First-principles data

Formula; Space group; System; Method; Mean outward relaxation of the nearest neighbours around the defect [Å]; Greatest distance moved by any host atom [Å]
orthorhombic CrMoLi₄O₈; Amm2, #38; neutral Li-site vacancy (site 2 of 3), 28 atoms per supercell; GGA-PBEsol; 0.065; 0.097